Simulation summary

r2SCAN+rVV10//rev-vdW-DF2 run on reaction Ru(hfac)2(CO)2* → Ru(hfac)2(CO)* + CO* on Ru(0001) precovered with 23.9 B per nm², 1.59 nm² cell, hfac: hexafluoroacetylacetonate (remark: the same calculation in rev-vdW-DF2 missed its lab check on clean surfaces' barriers; the barrier may be too high, as the path starts above the reactants' lowest state; the search may have missed a lower arrangement of the layer) finished: forward activation barrier from the adsorbed reactant = 1.53 eV, apparent activation energy relative to the gas-phase reactant = 0.17 eV, difference in gas-referenced transition-state energy between the covered and clean surfaces (covered − clean) = 4.15 eV